First-principles data

- PaP₂O₆F₂ (P-3m1): r2SCAN+rVV10 mean Bader basin volume (Pa) 18.2 Å³, mean Bader basin volume (P) 2.8 Å³, mean Bader basin volume (O) 16.5 Å³, mean Bader basin volume (F) 14.4 Å³
- Li6CaCeO6 (P-31c): r2SCAN mean Bader basin volume (Li) 3.1 Å³, mean Bader basin volume (Ca) 11.4 Å³, mean Bader basin volume (Ce) 15.8 Å³, mean Bader basin volume (O) 18.2 Å³